## amorphous InGaZnO4 of low density (5.24 g/cm³), In atom (neighbours O at 2.09, 2.10 and 2.15 Å; H at 1.75 Å; nearest metal Ga at 3.05 Å; 1.75 Å from the defect) at an O vacancy holding one H (charge 0; as H on metal; the missing O was bonded to 2 In and 2 Zn; nearest metals In at 2.1 Å, Zn at 2.4 Å, In at 2.4 Å, Zn at 2.6 Å and Ga at 4.1 Å)
HSE06 on r2SCAN geometries results
remark: not checked against measurements; a learned potential made the glass; this method's Ga and In couplings were 30 to 70% too small in two measured radicals; the isotropic part lacks core polarization; this form is never the stable one in HSE06
A_iso(¹¹⁵In): 847 MHz
smallest-magnitude principal value of the ¹¹⁵In hyperfine tensor: 828 MHz
middle eigenvalue of the In-115 hyperfine matrix (ordered by magnitude): 829 MHz
principal ¹¹⁵In hyperfine coupling constant of greatest magnitude: 885 MHz